Calculated properties

At the r2SCAN meta-GGA level, a (110)-oriented surface of caesium hexachlororuthenate(IV) (#225) (film 3.6 angstroms in thickness) shows an electron affinity of 5.3 eV.

According to HSE12s, the HgAg$_{2}$GeTe$_{4}$ (100) surface (#121) (film 15.8 angstroms in thickness) has an electron affinity of 4.9 eV.

At the rVV10 level, a 2D sheet of PbGeI$_{4}$ (#12) (3-layer slab) shows an electron affinity of 4.1 eV.

According to TASK, bromine incorporated on the fluorine sublattice (site 1 of 3) in a sheet of In$_{3}$SeF$_{7}$ (on 1 of 21 sublattice sites) (remark: doubtful) has an electron affinity of 3.1 eV.

At the BEEF-vdW level, a film, in (101) orientation, of PtTe (thickness of about 14 Å, with substitution of the outermost Te by Se) shows an electron affinity of 5.3 eV.

At the GGA-PBEsol level, the Sr$_{2}$RaS$_{3}$ (11$\bar{2}$0) surface (#164) (film 8.7 angstroms in thickness) shows an electron affinity of 1.9 eV.

At the GGA-PBEsol level, the Hf$_{2}$N$_{2}$Se (010) surface (#71) (film 12.3 angstroms in thickness) shows an electron affinity of 3.2 eV.

According to GGA-PBEsol, the cesium calcium tribromide (100) surface (#63) (film 8.6 angstroms in thickness) has an electron affinity of 2.3 eV.